{"formula": "amorphous InZnO_x (In/Zn = 2/1)", "case": "O atom (bonded to 1 In and 3 Zn; 3.26 Å from the defect) at interstitial H (charge -1; as a hydroxyl; nearest metals Zn at 2.3 Å, Zn at 2.4 Å, Zn at 2.7 Å, In at 2.7 Å and In at 3.0 Å)", "xc": "HSE06 on r2SCAN geometries", "remark": "such values missed their lab check; a learned potential made the glass; it may ionize in a larger cell; metals trap two of the electrons, and in HSE06 such forms are almost never as stable as charge +1", "¹⁷O quadrupolar coupling constant C_Q [MHz]": 2.66}
{"formula": "amorphous InZnO_x (In/Zn = 1/5)", "case": "O atom (bonded to 4 Zn at 1.88 to 2.02 Å) (the lower in coupling of 2 such), defect-free, melt-quenched sample 6", "xc": "r2SCAN with semicore states", "remark": "such values missed their lab check; a learned potential made the glass; the sign means little, as η is near 1", "¹⁷O quadrupolar coupling constant C_Q [MHz]": -2.19}
{"formula": "amorphous InGaO_x (In/Ga = 1/2)", "case": "O atom (bonded to 2 In and 2 Ga at 1.89 to 2.34 Å), defect-free, melt-quenched sample 8", "xc": "r2SCAN with semicore states", "remark": "such values missed their lab check; a learned potential made the glass", "¹⁷O quadrupolar coupling constant C_Q [MHz]": -2.99}
{"formula": "Ga2O3 with an amorphous structure", "case": "O atom (bonded to 3 Ga; 3.00 Å from the defect) at an O vacancy (charge +2; the missing O was bonded to 4 Ga; nearest metals Ga at 2.1 Å, Ga at 2.1 Å, Ga at 2.3 Å, Ga at 2.4 Å and Ga at 3.1 Å)", "xc": "HSE06 on r2SCAN geometries", "remark": "such values missed their lab check; a learned potential made the glass", "¹⁷O quadrupolar coupling constant C_Q [MHz]": 6.04}
{"formula": "amorphous In-Ga-Zn oxide (In:Ga:Zn = 1:3:2)", "case": "O atom (bonded to 1 In, 2 Ga and 1 Zn; to 1 In and 2 Ga without the defect; 3.09 Å from the defect) at an O vacancy with one H 2.2 Å away (charge -1; as H on metal; the missing O was bonded to 3 Ga; the metals nearest to the vacant site are Ga at 1.6 Å, Ga at 1.6 Å, Ga at 2.5 Å, Ga at 3.2 Å and Ga at 3.3 Å)", "xc": "LAK on r2SCAN geometries", "remark": "such values missed their lab check; a learned potential made the glass; metals trap two of the electrons, and in HSE06 such forms are almost never as stable as charge +1", "¹⁷O quadrupolar coupling constant C_Q [MHz]": 3.55}
{"formula": "amorphous In-Ga oxide (In:Ga = 1:1)", "case": "O atom (bonded to 1 In and 2 Ga; 3.92 Å from the defect) at interstitial H (charge -1; as a hydroxyl; nearest metals Ga at 2.3 Å, Ga at 2.5 Å, In at 2.6 Å, Ga at 2.6 Å and In at 2.9 Å)", "xc": "r2SCAN", "remark": "such values missed their lab check; a learned potential made the glass; metals trap two of the electrons, and in HSE06 such forms are almost never as stable as charge +1; includes a lasting rearrangement of the glass", "¹⁷O quadrupolar coupling constant C_Q [MHz]": 2.97, "quadrupolar asymmetry parameter ηQ": 0.56}
{"formula": "amorphous In-Ga oxide (In:Ga = 1:5)", "case": "O atom (bonded to 3 Ga at 1.90 to 2.00 Å), defect-free, quenched sample 4", "xc": "r2SCAN with semicore states", "remark": "such values missed their lab check; a learned potential made the glass", "¹⁷O quadrupolar coupling constant C_Q [MHz]": 3.54}
{"formula": "amorphous oxide with a metal composition of In:Ga:Zn = 2:1:3", "case": "O atom (bonded to 3 In and 2 Zn; 2.65 Å from the defect) at an O vacancy holding one H (charge -1; as H on metal; the missing O was bonded to 1 In and 3 Zn; nearest metals In at 1.6 Å, Zn at 2.0 Å, Zn at 2.0 Å, Zn at 2.2 Å and Zn at 3.1 Å)", "xc": "LAK on r2SCAN geometries", "remark": "such values missed their lab check; a learned potential made the glass; it may ionize in a larger cell; metals trap two of the electrons, and in HSE06 such forms are almost never as stable as charge +1", "¹⁷O quadrupolar coupling constant C_Q [MHz]": -2.42}
{"formula": "amorphous GaZnO_x (Ga/Zn = 1/2)", "case": "O atom (bonded to 1 Ga and 2 Zn; 3.09 Å from the defect) at interstitial H (charge -1; as a hydroxyl; nearest metals Zn at 2.4 Å, Zn at 2.5 Å, Ga at 2.6 Å, Zn at 2.7 Å and Ga at 3.2 Å)", "xc": "HSE06 on r2SCAN geometries", "remark": "such values missed their lab check; a learned potential made the glass; the structure isn't a minimum in HSE06; metals trap two of the electrons, and in HSE06 such forms are almost never as stable as charge +1; includes a lasting rearrangement of the glass", "¹⁷O quadrupolar coupling constant C_Q [MHz]": 3.51}
{"formula": "amorphous GaZnO_x (Ga/Zn = 5/1)", "case": "O atom (bonded to 2 Ga and 1 Zn; 3.24 Å from the defect) at an O vacancy holding one H (charge -1; as H on metal; the missing O was bonded to 3 Ga; nearest metals Ga at 1.6 Å, Ga at 2.1 Å, Ga at 2.2 Å, Zn at 3.2 Å and Ga at 3.6 Å)", "xc": "HSE06 on r2SCAN geometries", "remark": "such values missed their lab check; a learned potential made the glass; metals trap two of the electrons", "¹⁷O quadrupolar coupling constant C_Q [MHz]": 6.15}
{"formula": "amorphous oxide with a metal composition of In:Ga:Zn = 5:1:6", "case": "O atom (bonded to 1 In and 3 Zn; 3.33 Å from the defect) at an O vacancy with one H 2.7 Å away (charge -1; as H on metal; the missing O was bonded to 1 In and 3 Zn; the metals nearest to the vacant site are Zn at 1.6 Å, Zn at 1.8 Å, In at 2.0 Å, Zn at 2.2 Å and Zn at 3.1 Å)", "xc": "HSE06 on r2SCAN geometries", "remark": "such values missed their lab check; a learned potential made the glass; it may ionize in a larger cell; metals trap two of the electrons, and in HSE06 such forms are almost never as stable as charge +1", "¹⁷O quadrupolar coupling constant C_Q [MHz]": -2.97}
{"formula": "amorphous InZnO_x (In/Zn = 1/3)", "case": "O atom (bonded to 4 Zn; 3.81 Å from the defect) at an O vacancy holding two H (charge 0; as two H on metals; the missing O was bonded to 1 In and 3 Zn; nearest metals In at 2.0 Å, Zn at 2.1 Å, Zn at 2.1 Å, Zn at 2.3 Å and In at 3.3 Å)", "xc": "LAK on r2SCAN geometries", "remark": "such values missed their lab check; a learned potential made the glass", "¹⁷O quadrupolar coupling constant C_Q [MHz]": 1.54}
{"formula": "amorphous oxide with a metal composition of In:Ga:Zn = 1:3:6", "case": "O atom (bonded to 1 In, 1 Ga and 2 Zn; 3.80 Å from the defect) at an O vacancy with one H 2.9 Å away (charge -1; as H on metal; the missing O was bonded to 1 Ga and 2 Zn; the metals nearest to the vacant site are Ga at 1.5 Å, Zn at 1.7 Å, Zn at 1.8 Å, Zn at 2.7 Å and Ga at 3.3 Å)", "xc": "r2SCAN", "remark": "such values missed their lab check; a learned potential made the glass; metals trap two of the electrons, and in HSE06 such forms are almost never as stable as charge +1; the sign means little, as η is near 1", "¹⁷O quadrupolar coupling constant C_Q [MHz]": 2.83, "quadrupolar asymmetry parameter ηQ": 0.95}
{"formula": "amorphous InZnO_x (In/Zn = 1/1)", "case": "O atom (bonded to 4 In; 2.54 Å from the defect) at an O vacancy with one H 2.0 Å away (charge -1; as H on metal; the missing O was bonded to 3 In and 1 Zn; the metals nearest to the vacant site are Zn at 1.5 Å, In at 2.0 Å, In at 2.3 Å, In at 2.8 Å and In at 3.0 Å)", "xc": "HSE06 on r2SCAN geometries", "remark": "such values missed their lab check; a learned potential made the glass; it may ionize in a larger cell; metals trap two of the electrons, and in HSE06 such forms are almost never as stable as charge +1; the sign means little, as η is near 1", "¹⁷O quadrupolar coupling constant C_Q [MHz]": -2.28}
{"formula": "amorphous oxide with a metal composition of In:Ga:Zn = 1:1:2", "case": "O atom (bonded to 1 In and 3 Zn; 3.17 Å from the defect) at an O vacancy holding one H (charge -1; as H on metal; the missing O was bonded to 1 In, 1 Ga and 2 Zn; nearest metals In at 1.7 Å, Zn at 2.1 Å, Zn at 2.2 Å, Ga at 2.6 Å and Ga at 3.5 Å)", "xc": "HSE06 on r2SCAN geometries", "remark": "such values missed their lab check; a learned potential made the glass; metals trap two of the electrons, and in HSE06 such forms are almost never as stable as charge +1", "¹⁷O quadrupolar coupling constant C_Q [MHz]": 3.43}
{"formula": "amorphous InGaO_x (In/Ga = 2/1)", "case": "O atom (neighbours Ga at 1.91 Å (which has 4 O), Ga at 1.98 Å (5 O), In at 2.27 Å (6 O), In at 2.40 Å (3 O); 2.51 Å from the defect) at an O vacancy with one H 2.6 Å away (charge -1; as H on metal; the missing O was bonded to 2 In and 1 Ga; the metals nearest to the vacant site are In at 1.4 Å, In at 1.9 Å, Ga at 2.2 Å, In at 3.4 Å and In at 3.4 Å)", "xc": "LAK on r2SCAN geometries", "remark": "such values missed their lab check; a learned potential made the glass; metals trap two of the electrons, and in HSE06 such forms are almost never as stable as charge +1", "¹⁷O quadrupolar coupling constant C_Q [MHz]": -4.26, "quadrupolar asymmetry parameter ηQ": 0.58}
{"formula": "amorphous oxide with a metal composition of In:Ga:Zn = 3:2:1", "case": "O atom (bonded to 2 In and 1 Ga; 2.98 Å from the defect) at an O vacancy (charge 0; the missing O was bonded to 1 In, 1 Ga and 1 Zn; nearest metals Zn at 1.5 Å, Ga at 1.7 Å, In at 2.5 Å, In at 3.1 Å and Ga at 3.4 Å)", "xc": "r2SCAN", "remark": "such values missed their lab check; a learned potential made the glass", "¹⁷O quadrupolar coupling constant C_Q [MHz]": 4.84, "quadrupolar asymmetry parameter ηQ": 0.46}
{"formula": "amorphous GaZnO_x (Ga/Zn = 2/1)", "case": "O atom (bonded to 2 Ga; to 3 Ga without the defect; 3.10 Å from the defect) at interstitial H (charge -1; as H on metal; nearest metals Ga at 1.6 Å, Zn at 2.1 Å, Ga at 2.3 Å, Ga at 2.9 Å and Ga at 3.1 Å)", "xc": "LAK on r2SCAN geometries", "remark": "such values missed their lab check; a learned potential made the glass; usually not the lowest form at this charge; includes a lasting rearrangement of the glass", "¹⁷O quadrupolar coupling constant C_Q [MHz]": 4.94}
{"formula": "amorphous oxide with a metal composition of In:Ga:Zn = 1:4:1", "case": "O atom (bonded to 2 In and 1 Ga; 2.70 Å from the defect) at an O vacancy holding two H (charge 0; as two H on metals; the missing O was bonded to 3 Ga; nearest metals Ga at 2.1 Å, Ga at 2.3 Å, Ga at 2.9 Å, Zn at 3.0 Å and Ga at 3.2 Å)", "xc": "HSE06 on r2SCAN geometries", "remark": "such values missed their lab check; a learned potential made the glass; includes a lasting rearrangement of the glass", "¹⁷O quadrupolar coupling constant C_Q [MHz]": 5.58}
{"formula": "amorphous oxide with a metal composition of In:Ga:Zn = 2:3:1", "case": "O atom (bonded to 3 Ga; 1.97 Å from the defect) at an O vacancy holding two H (charge +2; as one H on metal and a hydroxyl; the missing O was bonded to 2 In and 2 Ga; nearest metals Ga at 1.9 Å, Ga at 2.4 Å, In at 2.5 Å, In at 3.0 Å and In at 3.4 Å)", "xc": "HSE06 on r2SCAN geometries", "remark": "such values missed their lab check; a learned potential made the glass", "¹⁷O quadrupolar coupling constant C_Q [MHz]": 4.87}
{"formula": "amorphous GaZnO_x (Ga/Zn = 1/1)", "case": "O atom (bonded to 2 Ga and 1 Zn; 3.02 Å from the defect) (the higher in coupling of 2 such) at an O vacancy holding two H (charge 0; as two H on metals; the missing O was bonded to 2 Ga and 1 Zn; nearest metals Ga at 1.8 Å, Ga at 2.1 Å, Zn at 2.1 Å, Ga at 3.5 Å and Zn at 3.7 Å)", "xc": "LAK on r2SCAN geometries", "remark": "such values missed their lab check; a learned potential made the glass", "¹⁷O quadrupolar coupling constant C_Q [MHz]": 6.10}
{"formula": "amorphous InZnO_x (In/Zn = 1/2)", "case": "O atom (bonded to 3 Zn; to 1 In and 3 Zn without the defect; 3.32 Å from the defect) at interstitial H (charge -1; as H on metal; nearest metals Zn at 1.6 Å, In at 1.9 Å, Zn at 2.1 Å, Zn at 2.6 Å and Zn at 3.2 Å)", "xc": "r2SCAN", "remark": "such values missed their lab check; a learned potential made the glass; usually not the lowest form at this charge", "¹⁷O quadrupolar coupling constant C_Q [MHz]": -3.25, "quadrupolar asymmetry parameter ηQ": 0.19}
{"formula": "amorphous oxide with a metal composition of In:Ga:Zn = 2:1:1", "case": "O atom (bonded to 3 In and 1 Zn; 3.54 Å from the defect) at an O vacancy (charge 0; the missing O was bonded to 2 In, 1 Ga and 1 Zn; nearest metals Ga at 2.2 Å, Zn at 2.2 Å, In at 2.3 Å, In at 2.6 Å and In at 3.0 Å)", "xc": "HSE06 on r2SCAN geometries", "remark": "such values missed their lab check; a learned potential made the glass; includes a lasting rearrangement of the glass", "¹⁷O quadrupolar coupling constant C_Q [MHz]": 2.01}
{"formula": "amorphous oxide with a metal composition of In:Ga:Zn = 3:1:2", "case": "O atom (bonded to 1 In and 3 Zn; 3.94 Å from the defect) at an O vacancy holding two H (charge +2; as one H on metal and a hydroxyl; the missing O was bonded to 4 In; nearest metals In at 2.1 Å, In at 2.3 Å, In at 2.3 Å, In at 2.6 Å and Ga at 3.5 Å)", "xc": "LAK on r2SCAN geometries", "remark": "such values missed their lab check; a learned potential made the glass", "¹⁷O quadrupolar coupling constant C_Q [MHz]": 0.97}